Q: What does r2SCAN+rVV10//rev-vdW-DF2 give for the reaction TiCpCl* → Ti(Cp)* + Cl* on Si-terminated TiSi(210) (axes b < c < a) (remark: the same calculation in rev-vdW-DF2 missed its lab check; the top lies below the separated reactants or products)?
A: The activation barrier from the adsorbed reactant is 0.89 eV.

Q: What does r²SCAN give for interstitial O at the (112)[11̄0] symmetric tilt grain boundary in C11b MoSi₂ (1 solute atom per 0.82 nm²) (remark: not checked against measurements)?
A: The segregation energy from an interstitial site in bulk MoSi2 (negative if bound) (most stable site) is -1.89 eV.

Task: estimate the RPBE ΔSCF on r2SCAN+rVV10 geometries result for a surface Ru atom (bonded to 9 Ru, and to Al and C of the adsorbate; 0.1 Å above the adsorbate-free surface's top heavy atom; one of 2 alike) beside intact adsorbed AlMe2Cl on adsorbate-free Ru (0001) facet (adsorbed at an areal density of 0.99/nm²) (remark: its lab check passed, but had no case like this; at best metastable, as a reacted form is lower).
Answer: core-level Ru 3d5/2 binding energy (from the Fermi level, calibrated to one measured line) 279.70 eV and core-level Ru 3d5/2 binding-energy shift (relative to the substrate's own line) -0.29 eV

Q: What does r2SCAN+rVV10 give for TiO₂ in its rutile form ((110) film clamped to the lattice of RuO2, space group Cmm2) (remark: not checked against measurements)?
A: The share of O in the valence band edge is 1, the share of Ti in the conduction band edge is 0.95 and the share of O in the conduction band edge is 0.05.

Task: estimate the PBEsol + transition-state theory with r2SCAN vibrations result for Zr2Si (I4/mcm) (0.2 at.% excess Zr) (remark: the same calculation in r2SCAN missed its lab check on diffusion in compounds; a lower path may exist).
Answer: Arrhenius activation energy at 300 °C of the net-transport (not tracer) diffusivity of Zr (in the basal plane) 5.16 eV, log10 of the net-transport (not tracer) diffusivity of Zr in cm²/s at 100 °C (in the basal plane) -70.0, log10 of the net-transport (not tracer) diffusivity of Zr in cm²/s at 300 °C (in the basal plane) -45.7 and log10 of the net-transport (not tracer) diffusivity of Zr in cm²/s at 400 °C (in the basal plane) -38.9

Task: estimate the r2SCAN-D4/SMD//B3LYP-D4 result for the SiH(GeH₃)(SiH₃)-SiH₃ + HF reaction in water (Si-Si cleavage, SiGe cluster model) (extra explicit waters: 3, etchant: 1 M, mechanism: associative) (remark: this method missed its lab check; the change with temperature is unreliable).
Answer: log10 of the Eyring rate per bond in s⁻¹ (80 °C, 1 mol/L of etchant) -6.5

Q: What does LDA give for polar orthorhombic (Pca21) HfO2 ((101) film at +2% biaxial strain, uniform polarization reversal through the tetragonal structure) (remark: not checked against measurements)?
A: The switching barrier is 62.6 meV per formula unit and the spontaneous polarization (half the charge switched along c) is 51.9 μC/cm².

Task: estimate the ωB97X-D3(BJ) result for gaseous CoH(CO) (name: carbonylhydridocobalt).
Answer: zero-point energy 0.371 eV, lowest harmonic wavenumber 240 cm-1 and highest harmonic wavenumber 2180 cm-1

Q: What does HSE06 give for Mnᵢ in cubic In₂O₃ (in the lowest-energy configuration along its migration path) (remark: depends on the cell's size; a rival form or path lies close; not checked against measurements)?
A: The relaxation volume (charge +3, Fermi level at the valence band top) is 12.7 Å³ and the relaxation volume (charge +3, Fermi level at the conduction band bottom) is 30.5 Å³.

Task: estimate the HSE06 (partly with r2SCAN force constants) + T-matrix and Boltzmann transport result for Siᵢ in c-BN (neutral defects, 1 × 10²⁰ cm⁻³, 300 K, RTA) (remark: the same calculation in r2SCAN missed its lab check; from a small supercell, whose images affect the defect strongly).
Answer: phonon frequency (below which 50% of the heat is carried) 8.7 THz and phonon mean free path (below which 50% of the heat is carried) 91 nm

Q: What does optB88-vdW//r2SCAN+rVV10 give for HfCl4 adsorbed on a full inhibitor layer of trimethoxy(propyl)silane (bound by Si(nPr)(OMe)3 → SiC5H13O2* + CH2O* + ½ H2; 2.0 per nm²) on bare (110) face of molybdenum (simulation cell cross-section 1.54 nm²) (remark: not checked against measurements; it binds more strongly between the inhibitors)?
A: The molecular adsorption energy (negative if bound) is -0.62 eV.

Q: What does ωB97M-V//ωB97X-D3(BJ) give for the electron-impact fragmentation of SeO₂(OH)₂ gas into the cation SeO(OH)₂⁺ and the atomic anion O⁻ (remark: not checked against measurements; unsure, as CCSD(T) disagrees)?
A: The thermochemical threshold energy at 0 K is 11.41 eV.

Q: What does DD-RSH-CAM give for interstitial C in YAG (Y3Al5O12) (Ia-3d)?
A: The distance from the C atom to its nearest neighbour, O (charge +4) is 1.24 Å, the distance from the C atom to its nearest neighbour, O (charge +2) is 1.29 Å, the distance from the C atom to its nearest neighbour, O (charge +1) is 1.33 Å, the distance from the C atom to its nearest neighbour, O (charge 0) is 1.28 Å, the distance from the C atom to its nearest neighbour, O (charge -1) is 1.38 Å and the distance from the C atom to its nearest neighbour, O (charge -2) is 1.50 Å.

Task: estimate the rev-vdW-DF2 result for RhCl(CO)(ads) on CO-precovered Rh(111) with a CO areal density of 6.0 × 10^14 cm⁻² (cell cross-section 1.01 nm^2) (remark: this method missed its lab check on clean surfaces).
Answer: formation energy (against Rh(s), CH4(g), H2O(g), HCl(g) and H2(g)) 0.80 eV and change in adsorption energy from the clean surface (positive if weaker) 0.38 eV

Task: estimate the optB88-vdW//rev-vdW-DF2 result for the reaction Ta(N(CH3)2)* → Ta* + N(CH3)2* on Si-terminated TaSi2(10-12) (remark: the same calculation in rev-vdW-DF2 missed its lab check; the surface itself rearranges).
Answer: activation barrier from the adsorbed reactant 1.20 eV

Q: What does transition-state theory on r2SCAN+rVV10 give for the reaction [C2H5O]* + Ru(PhEt)(Et-chd) → [C2H5O]Ru(PhEt)* + Et-chd (Ru(PhEt)(Et-chd) = (1-ethyl-1,4-cyclohexadiene)(ethylbenzene)ruthenium) at a full inhibitor layer of ethanol (bound by EtOH → C2H5O* + ½ H2; 6.7 per nm²), less one molecule per cell, on clean TiN (100) facet (10 Pa gas pressure, 1.78 nm² cell) (remark: not checked against measurements; from a constrained structure, not a true saddle; with estimated vibrations)?
A: The log10 of the reaction probability per collision (250 °C) is -38.2.

Q: What does r²SCAN give for an In atom (neighbours O at 2.07, 2.13, 2.13, 2.14 and 2.20 Å; nearest metal In at 3.21 Å; 2.72 Å from the defect) at an O vacancy holding one H (charge 0; as H on metal; the missing O was bonded to 4 In; nearest metals In at 2.1 Å, In at 2.2 Å, In at 2.6 Å, In at 2.7 Å and Ga at 3.6 Å) in low-density amorphous structure of InGaZnO₄ at 5.53 grams per cubic centimetre (remark: not checked against measurements; a learned potential made the glass; this method's Ga and In couplings were 30 to 70% too small in two measured radicals; the isotropic part lacks core polarization; this form is never the stable one in HSE06)?
A: The isotropic ¹¹⁵In hyperfine coupling is -16.2 MHz, the principal ¹¹⁵In hyperfine value (smallest in size) is -15.8 MHz, the principal ¹¹⁵In hyperfine value (middle in size) is -16.2 MHz and the principal ¹¹⁵In hyperfine value (largest in size) is -16.6 MHz.

Task: estimate the ωB97M-V/C-PCM//B3LYP-D4 result for silicon–carbon bond scission by the HF₂⁻ ion in water for SiC or SiCO modeled as the cluster Si(OH)₃-CH₂SiH₃ (extra explicit waters: 3, etchant: 1 M, mechanism: associative) (remark: this method missed its lab check).
Answer: Gibbs energy of the reactant complex relative to the separated reactants (25 °C) 19.3 kJ/mol, Gibbs energy of the first transition state relative to the separated reactants (Si-F forms, 25 °C) 60.2 kJ/mol, Gibbs energy of the intermediate relative to the separated reactants (adduct, 25 °C) 37.4 kJ/mol, Gibbs energy of the second transition state relative to the separated reactants (Si-C breaks and 3 H transfers, 25 °C) 141.5 kJ/mol and Gibbs energy of the product complex relative to the separated reactants (25 °C) -86.6 kJ/mol

Q: What does CCSD(T)//ωB97X-D3(BJ) give for the reaction HNO₃(g) → NO₃(g) + H(g) (parent molecule: nitric acid) (remark: not checked against measurements)?
A: The bond dissociation energy at 0 K is 4.40 eV.

Task: estimate the r2SCAN+rVV10 result for substitutional Mn on the Mo site next to Se vacancy in freestanding 2H-MoSe₂ monolayer (remark: such values missed their lab check).
Answer: transition level above valence band (+1/0) 0.10 eV, transition level below conduction band (+1/0) 1.47 eV, transition level relative to the vacuum level (+1/0) -5.48 eV, transition level above valence band (0/-1) 1.11 eV, transition level below conduction band (0/-1) 0.46 eV and transition level relative to the vacuum level (0/-1) -4.47 eV

Task: estimate the r2SCAN+rVV10 result for the etch step (*O)2Si(OH)2 + HF(g) + H2O(g) → (*O)2SiF(OH) + H2O(g) + H2O(g) (HF replacing OH, with H2O as the proton's relay) on hydroxylated α-quartz SiO₂(0001) surface with a geminal silanol density of 9.7 OH/nm² (1.44 nm^2 surface supercell).
Answer: zero-point correction to the activation barrier (from the adsorbed state) 0.01 eV, zero-point correction to the transition-state energy (relative to the separated reactants) 0.20 eV, zero-point correction to the co-adsorption energy of both molecules before reaction 0.19 eV and zero-point correction to the reaction energy (from the separated reactants to the separated products) 0.00 eV

Task: estimate the transition-state theory on rev-vdW-DF2//r2SCAN+rVV10 result for the reaction RuO4 → RuO4* (in which the surface's Si-N bond parts) at a full inhibitor layer of butylamine (bound by BuNH2 → C4H11N*; 1.7 per nm²) on amorphous Si₃N₄, surface groups: 4.3 NH₂/nm² + 4.3 NH/nm² (10 Pa gas pressure, 1.16 nm² cell) (remark: not checked against measurements; from a constrained structure, not a true saddle; its edge-sharing tetrahedra may be unusually reactive; one patch of a glass that a learned potential made; the adsorbed precursor is ionized, so this holds only at about one per cell; the final products' energy is unknown; the slab has a lower form; with estimated vibrations).
Answer: log10 of the net rate per site in s⁻¹, ignoring competing reactions (150 °C) -38.1, log10 of the net rate per site in s⁻¹, ignoring competing reactions (250 °C) -30.1 and log10 of the net rate per site in s⁻¹, ignoring competing reactions (350 °C) -25.1

Task: estimate the LDA result for a 3-layer stack of MoS2 in AbA BcB CaC stacking (sites lettered from the bottom, anions in capitals) (remark: not checked against measurements; the LDA lacks long-range dispersion).
Answer: interlayer binding energy (per interface) 12.69 meV/Å²

Q: What does r2SCAN+rVV10 give for wurtzite AlN with In on 16.7% of the cation sites ((0001) film at -1% biaxial strain, one quasi-random Al40In8N48 cell, single domain) (remark: not checked against measurements)?
A: The piezoelectric constant e33 is 1.21 C/m², the piezoelectric constant e31 is -0.66 C/m², the piezoelectric constant e15 is -0.42 C/m² and the piezoelectric constant e31,f of a clamped film is -1.00 C/m².

Q: What does rev-vdW-DF2//r2SCAN+rVV10 give for the reaction I(g) → I(surface) on Cu(100) slab, initially bare, with I surface coverage of 3.9 atoms per square nanometre (1.01 nm^2 surface supercell) (remark: r2SCAN+rVV10 missed its lab check)?
A: The mean reaction energy (from zero up to this coverage) is -3.06 eV.

Task: estimate the PBEsol on rescaled RPBE geometries result for N migration by the interstitial mechanism in Ni (Fm-3m) (ferromagnetic) (remark: the same calculation in RPBE missed its lab check on diffusivities).
Answer: migration barrier for diffusion in three dimensions (without zero-point energy) 1.43 eV and migration barrier for diffusion in three dimensions (with zero-point energy from RPBE) 1.42 eV

Q: What does r2SCAN ΔSCF on r2SCAN+rVV10 geometries give for an N atom (in C2H6N; bonded to 2 C, and to Si of the surface) of reacted Sn(NMe2)4 (split into C6H18N3Sn (on Si) and C2H6N (on Si)) on H-covered Si(100)-p(2×1) with all dimers doubly occupied (one H per dimer Si) (adsorbed at an areal density of 0.85/nm²) (remark: its lab check passed, but had no case like this; other products may be lower)?
A: The core-level N 1s binding energy (from the vacuum level of the adsorbate-free surface, calibrated to one measured line) is 402.79 eV.

Q: What does RPBE + Boltzmann transport with electron-phonon scattering give for D022 TaNi3 (I4/mmm) (remark: the same calculation in r2SCAN missed its lab check)?
A: The phonon-limited resistivity at 295 K (along a) is 9.45 μΩ cm, the phonon-limited resistivity at 295 K (along c) is 13.4 μΩ cm, the phonon-limited resistivity at 295 K (from the conductivity's mean over directions) is 10.5 μΩ cm and the electron mean free path at 295 K, as ρλ over the phonon-limited resistivity is 13.1 nm.

Task: estimate the HSE06 result for Li_{Al} in sapphire (Al₂O₃).
Answer: emission width at 300 K (electron capture at charge -1) 0.82 eV

Task: estimate the r²SCAN result for a Zn atom (bonded to 4 O; 2.51 Å from the defect) at interstitial H (charge +1; as a hydroxyl; nearest metals Zn at 2.5 Å, Zn at 2.7 Å, Zn at 2.8 Å, In at 2.9 Å and Ga at 3.6 Å) in amorphous phase of In-Ga-Zn-O with 4:2:3 cation stoichiometry (remark: such values missed their lab check; a learned potential made the glass).
Answer: quadrupole coupling C_Q of ⁶⁷Zn 25.7 MHz and field-gradient asymmetry η 0.50

Q: What does r2SCAN+rVV10 give for the band of the C-H stretch of CH3 bonded to N (the 3rd highest in wavenumber of 3 such; 2 modes per cell) at the reacting site after the step N-H* + Hf(NEtMe)4 → N-Hf(NEtMe)3* + HNEtMe on AlN(101̄0) slab with a single H adsorbed on every top-layer N and a single NH₂ on every top-layer Al (supercell cross-section 0.9 nm²) (remark: not checked against measurements; noisy force constants; the product may have lower forms)?
A: The infrared intensity (per cell, field normal to the surface) is 2.6 km/mol.

Task: estimate the rev-vdW-DF2 result for V2P (Pnma) (remark: not checked against measurements).
Answer: harmonic free energy of formation at 200 °C (from solid V and black phosphorus) -0.767 eV/atom, harmonic free energy of formation at 300 °C (from solid V and black phosphorus) -0.760 eV/atom and harmonic free energy of formation at 400 °C (from solid V and black phosphorus) -0.753 eV/atom